DFT results

- ZnV₃ (space group Cmmm): DFT (r2SCAN) intrinsic resistivity at 300 K 27.7 μΩ cm
- FeMn₂Ti₃ (space group P4/mmm), (001) biaxial strain, ε = +3%: PET-OMat-S (machine-learned potential) mean atomic volume 13.7 A^3/atom
- MgCN₂ (space group R3̄m), under +2.25% shear between [112̄0] and [11̄00]: DFT (LDA) computed smallest valence-to-conduction band gap at the same k-point 4.303 eV
- Ba2CrSbO6 (space group Fm-3m), +1.5% biaxial strain in the (111) plane, other dimensions held: hybrid DFT (HSE06) lowest optical-branch frequency at the BZ center (negative for an imaginary mode) 121.2 1/cm
- InCu₂Pd (space group P4/mmm): DFT (PBEsol) compression modulus 148 GPa
- Cr₄MnCdSe₈ (space group F4̄3m), same cell size and shape as MgMnCr₄Se₈: DFT (PBEsol) (remark: without LO-TO splitting) top zone-centre optical mode 299 1/cm
- NiSn (space group P63/mmc), +1.5% uniaxial strain along [0001], other dimensions held: LDA (VWN) N(E) within ~0.2 eV of E_F 0.546 states/eV per atom, average band velocity magnitude at E_F 6.772 10⁵ m/s
- hexagonal LiO: PET-MAD-S 1.6 (machine-learned potential) isotropic average of the lattice thermal conductivity tensor at 300 K 6.853 W/(m·K), in-plane (⊥ c) lattice thermal conductivity at 300 K 7.420 W/(m·K), phonon thermal conductivity along the c-axis at 300 K 5.719 W/(m·K), κ_l,avg (300 K, no isotope scattering) 6.933 W/(m·K)
- Sr₂PCl (space group R3̄m): DFT (PBEsol) static refractive index n(0) averaged over directions 2.364
- KLiSe6At2 (space group R3): AK13 (remark: doubtful) m_e* 0.71 m0
- Pt₂Ta (space group Immm), under +2.4% shear between [100] and [010]: PET-MAD-S 1.6 (machine-learned potential) lowest optical-branch frequency at the BZ center (negative for an imaginary mode) 100.4 1/cm
- Ag₃Ti₅ (space group P4̄m2): hybrid DFT (HSE06) N(E) within ~0.2 eV of E_F 0.494 states/eV per atom, spin polarisation near the Fermi level 27.83 %, maximum atom-resolved spin moment 1.335 Bohr magnetons